DFT results

[r²SCAN] Ca3MgSe4 (space group Imm2): mean nearest-neighbour (NN) distance of calcium for a coordination number of 4 = 2.869 Å
[r²SCAN] Ba6Sr2CaZn3 (space group Cmm2): mean nearest-neighbour (NN) distance of calcium for a coordination number of 4 = 3.286 Å